Simulation summary

PdAl2 (space group Fm-3m, #225), (001) surface orientation, in-plane transport direction orthogonal to [110], no grain boundaries, purely diffuse surface scattering; r²SCAN + a Boltzmann size-effect model (remark: not checked against measurements; its bulk resistivity comes from a calculation that missed its lab check); ρ(295 K) of a square wire, w = h = 5 nm: 23.1 μΩ-cm; ρ(295 K) of a square wire, w = h = 10 nm: 14.4 μΩ-cm; ρ(295 K) of a square wire, w = h = 20 nm: 10.0 μΩ-cm
bare Cu(111) versus methylated amorphous SiO2 (a model of SiOCH), with 2.8 Si-CH3 and 1.4 OH per nm², initial uptake of RuO4 after the inhibitor 1,2,4-triazole (100 Pa; a full layer wherever it stays), precursor at 10 Pa; transition-state theory on rev-vdW-DF2//r²SCAN+rVV10 (no better than guessing on published processes) (remark: this method missed its lab check on sticking probabilities; first steps on ideal surfaces, not a film's selectivity; one patch of a glass that a learned potential made; the limits are for a further step that takes 1 s or no time; the slab may have a lower form; this approach missed its lab check on selectivity; uptake on Cu(111) is rough; uptake on SiOCH may be too low); log10 uptake-rate ratio, Cu(111) over SiOCH, at 350 °C (lower bound): 3.6; upper limit of the log10 uptake-rate ratio Cu(111)/SiOCH at 350 °C: 5.8
amorphous In-Ga-Zn oxide (In:Ga:Zn = 1:2:1), Zn atom (bonded to 3 O; to 4 O without the defect; 1.59 Å from the defect) at an O vacancy (charge 0; the missing O was bonded to 2 Ga and 1 Zn; nearest metals Zn at 1.6 Å, Ga at 1.6 Å, Ga at 1.6 Å, Ga at 3.1 Å and Ga at 3.3 Å); DFT-r2SCAN (remark: not checked against measurements; a learned potential made the glass; with the core hole its sign may differ); initial-state zinc 1s core-electron binding energy minus its mean value in the film without defects: 1.02 eV; Zn 1s binding energy shift without final-state effects, relative to the same atom in the absence of the defect: 1.19 eV
MgCu4Sn (space group F-43m, #216), crystal structure from r2SCAN; r²SCAN + Boltzmann transport with a constant mean free path (remark: not checked against measurements); transverse Lorentz-force magnetoresistance Δρ/ρ (mean over three axes, B × MFP = 100 T nm): 1.2 %; transverse Lorentz-force magnetoresistance Δρ/ρ (mean over three axes, B × MFP = 1000 T nm): 61 %; three-axis-averaged longitudinal orbital magnetoresistance at Bλ = 100 T·nm: 0.41 %; three-axis-averaged longitudinal orbital magnetoresistance at Bλ = 1000 T·nm: 11 %